DFT results

Formula, Space group, Method, "Sizes of spin moments (with spin-orbit coupling, Pd) [μB]", Net spin moment (with spin-orbit coupling) [μB per formula unit]
RbHgPdF6, C2, DFT (r2SCAN), 0.61, 1.00